DFT results

orthorhombic manganese tetraboride in Immm, No. 71, +1.5% (001) biaxial strain
functional: DFT (PBEsol)
lattice parameter a: 2.979 Å
lattice constant b: 4.661 Å
unit-cell parameter c: 5.339 Å
calculated density: 4.399 g/cm³
average nearest-neighbor distance: 1.776 Å
min. Mn–1NN distance: 2.049 Å
experiment: unstrained MnB4 (monoclinic): density 4.45 g/cm³ (theoretical density)